First-principles data

r²SCAN disordered spins predicts that MnNi2S3 (No. 194) (transition: Néel) has a molecular-field Néel point from a spin-disorder calculation of 888 K.